Simulation summary

Within DFT-HSE06, a lead atom occupying a hafnium lattice site (Pb_Hf) in monoclinic HfO2 (net spin moment: 1 μB for charge +1, 0 μB for charge 0) (remark: such energies were too low in their lab check) is found to have a vertical photoluminescence energy for electron capture at charge +1 of 4.30 eV.